compound; space group; system; method; electron affinity [eV]
SrPtTeO6(11-20) slab; P312; 10.5 Å thick film; HISS; 4.50
CsAuSe3(001) slab; C2/c; 10.6 Å thick film; PBEsol; 3.49
CaGa2SiN4; I-42m; (100) surface, 9.8 Å film; r2SCAN; 4.69
Al2SSe2(110) slab; Imm2; 10.8 Å thick film; r2SCAN; 3.87
Rb2CdO2(001) slab; Pbcn; 9.4 Å thick film; r2SCAN; 1.62
MgZn2F6(10-10) slab; P-31m; 4.4 Å thick film; vdW-DF3-opt2; 3.85
ordered CdS0.2Te0.8(100) slab; I-4m2; 9.0 Å thick film; HLE16; 4.64
AlNbO4(010) slab; C2/c; 10.1 Å thick film; PBEsol; 4.13